| Formula | System | Method | Remark | Core-level C 1s binding-energy shift (relative to C bonded to O and Ru in gaseous RuCpEt(CO)2) [eV] |
|---|---|---|---|---|
| amorphous Si3N4 bearing 4.3 NH2 groups and 4.3 NH groups per square nanometer | C atom (in C9H10O2Ru; bonded to O and Ru) of reacted RuCpEt(CO)2 (inserted into a surface Si-N bond), surface coverage 0.86 nm⁻² | HSE06 ΔSCF on r2SCAN+rVV10 geometries | not checked against measurements; one small patch, and a learned potential made the glass; the surface is metastable, as it has a lower form; other products may be lower | -2.67 |